tuite (Ca3(PO4)2), (01-12)-oriented surface, O termination above Ca, O and P, from the bulk band edges
functional: hybrid DFT (HSE06)
electron affinity (EA): 0.39 eV

AuSnF6 (P-1), (010) surface, ending in F over F and F, from the bulk band edges
functional: hybrid DFT (HSE06)
electron affinity (EA): 6.40 eV

TaWO5 (11-2) (C2/c, no. 15), O termination above O, O and Ta2W2O4, from the bulk band edges
functional: r2SCAN+U
electron affinity (EA): 5.19 eV

Er6CoBr10 (010) (P-1, no. 2), Br termination above Br and Er, from the bulk band edges
functional: r2SCAN+rVV10
remark: 4f levels left out
electron affinity (EA): 3.79 eV

Zr6O11 (011) (Pmm2, no. 25), O termination above O, 2 Zr, O, O, O, O, 2 Zr, O, O, O and O, from the bulk band edges
functional: hybrid DFT (HSE06)
electron affinity (EA): 2.01 eV

C7H3AgN2O6 (P21/c), (011) surface, ending in O (out of CO2) over O (out of C3O2), N, O, CH, H, CON, C, H, C3O (out of C3O2), CO (out of CO2) and CNH, from the bulk band edges
functional: hybrid DFT (HSE06)
electron affinity (EA): 5.26 eV

AgCd2GaSe2S2 (010) (Cm, no. 8), AgCd2GaSe2S2 termination above AgCd2GaSe2S2, from the bulk band edges
functional: hybrid DFT (HSE06)
electron affinity (EA): 4.95 eV

β-Zn2P2O7 (C2/m), (110) surface, ending in 2 O over Zn, from the bulk band edges
functional: hybrid DFT (HSE06)
electron affinity (EA): 2.66 eV